Calculated properties

β′-MgAg, (210) surface plane
functional: r2SCAN
workfunction: 3.86 eV

tetragonal AcHg6 [P4/mmm, #123]
functional: Meep, on r2SCAN
wire grid polarizer contrast ratio at 193 nm: 4.7 dB
wire-grid polarizer transmittance at 193 nm: 18 %

orthorhombic Ra2PrInTe5 [Cmc21, #36], carriers: both
functional: HSE06
remark: without spin-orbit coupling
Nv*K* for holes (HSE06): 1.4
assured hole Fermi surface complexity factor (HSE06): 1.4
minimum vertical separation between the two highest valence bands near the VBM (HSE06): 0.05 eV

Sc4Ge3O12 [P-1]
functional: Boltzmann equation in r2SCAN
ratio of coherence conductivity κc to total lattice thermal conductivity κL at 300 K (BTE with the r2SCAN functional): 19.27 %
ratio of largest to smallest principal lattice thermal conductivity at 300 K from the phonon Boltzmann equation at the r²SCAN level: 1.25
300 K lattice thermal conductivity (LTC) in the lowest-κ direction from r2SCAN Boltzmann transport calculations: 4.20 W/m·K
mean relative phonon linewidth at 300 K (BTE, r2SCAN): 3.20 %
lattice thermal conductivity (κxx + κyy + κzz)/3 at 300 K (r2SCAN, BTE): 4.58 W/m·K
r2SCAN orientationally averaged lattice thermal conductivity κ_lat for 20 nm grains at 300 K: 2.72 W/m·K

rhombohedral BaHgO2 [R-3m, #166]
functional: r2SCAN+rVV10
formation enthalpy: -1.80 eV atom⁻¹

alpha-ZnCl2
functional: Meep, on r2SCAN with the gap of HSE06
efficiency η of a metalens zone (λ = 532 nm): 14.1 %

SrScSi4N7 [P63mc]
functional: HSE06
calculated Eg: 4.34 eV

B3 BeTe
functional: r2SCAN's harmonic phonons
fixed-lattice zero-point renormalisation (ZPR) of the bandgap using r2SCAN phonons: -101 meV
band gap renormalization at 300 K (fixed lattice, r2SCAN phonons): -154 meV

monoclinic CrGa2 [C2/c, #15]
functional: r2SCAN
total magnetic moment per atom: 0.00 μB/atom

tetragonal ZrTaSb [I4/mmm, #139]
functional: r2SCAN
total magnetic moment per atom: 0.00 μB/atom

monoclinic PbAl4O8 [C2/m, #12], (20-1) surface plane
functional: r2SCAN
surface energy γ: 1.03 J m-2

GdNbRu2 [P4/mmm]
functional: r2SCAN
bulk modulus: 161 GPa

zinc blende CoO
functional: HSE06
formation enthalpy: -1.49 eV atom⁻¹
measured: CoO (Fm-3m): formation enthalpy -56.9 kcal/mol (298 K)

Sr5Sn2As6 [Pbam], (110) surface
functional: r2SCAN+rVV10
surface energy γ: 0.82 J m-2

Co6Al5Si [Cmmm]
functional: r2SCAN
calculated Eg: 0.00 eV

orthorhombic V6Mo5Fe [Immm, #71]
functional: r2SCAN, from the Fermi surface
mean plasma energy ħω_p: 5.83 eV

Sb3Te2 [R-3m]
functional: r2SCAN+rVV10
current spin polarisation (positive for majority spin): 0.00 %
rms group velocity of electrons at the Fermi energy: 7.60 10⁵ m/s
minimum plasma frequency over all directions: 4.59 eV
ρλ product: 16.0 10⁻¹⁶ Ω m²
ρλ along the best axis: 15.2 10⁻¹⁶ Ω m²
resistivity scaling figure of merit ρ0 × λ (worst axis): 17.9 10⁻¹⁶ Ω m²

Th2S3-type Ti2O3
functional: DD-RSH-CAM
calculated Eg: 0.66 eV
measured: Ti2O3 (corundum, R-3c): band gap 0.2 eV (298 K)

monoclinic Mn2Cr3O12 [P21/c, #14]
functional: r2SCAN
crystal density: 3.26 g/cm3
E_compound − E_competing phases: 44 meV atom⁻¹
cohesive energy per atom: 4.85 eV atom⁻¹

K2LiAlAs2 [Ibam]
functional: r2SCAN+rVV10
αV/3 at 300 K (r2SCAN, full QHA): 23.6 ×10⁻⁶ K⁻¹
r²SCAN fraction of the positive part of CTE(300 K) compensated by modes with γi < 0: 0.00 %

cubic TiTaRu2 [Fm-3m, #225]
functional: Eliashberg theory (on r2SCAN's linear response, with PBEsol's spin-orbit correction)
r2SCAN superconducting coherence length in the clean limit, including any spin-orbit correction: 48 nm
λep⟨(ħω)²⟩: 268 meV²
α²F-weighted log-average phonon energy from r2SCAN, including any correction for SOC: 17.1 meV

BaZnO2 [P3121]
functional: Boltzmann equation in r2SCAN
ratio of coherence conductivity κc to total lattice thermal conductivity κL at 300 K (BTE with the r2SCAN functional): 9.36 %
ratio of largest to smallest principal lattice thermal conductivity at 300 K from the phonon Boltzmann equation at the r²SCAN level: 1.16
300 K lattice thermal conductivity (LTC) in the lowest-κ direction from r2SCAN Boltzmann transport calculations: 2.72 W/m·K
mean relative phonon linewidth at 300 K (BTE, r2SCAN): 3.16 %
lattice thermal conductivity (κxx + κyy + κzz)/3 at 300 K in r2SCAN: 2.87 W/m·K

monoclinic In2Te2S [Cc, #9]
functional: r2SCAN+rVV10
volume per atom: 33.0 Å^3/atom

orthorhombic Sc2SeS2 [Immm, #71]
functional: AMSET without the carriers' screening of phonons (r2SCAN's bands fitted to HSE06's, with spin-orbit coupling)
hole mobility at 600 K (AMSET): 20 cm2/V·s
maximum p-type power factor at 600 K from AMSET: 9.3 μW/(cm K²)
Seebeck coefficient calculated with AMSET at 600 K and a hole concentration of 10¹⁹ cm⁻³: 342 μV/K
figure of merit zT at 600 K and optimal hole doping, using an assumed value of κl: 0.38
hole drift mobility along the second-best axis at T = 600 K from AMSET: 18 cm2/V·s
intrinsic hole–polar-phonon scattering rate at 600 K: 156.7 per ps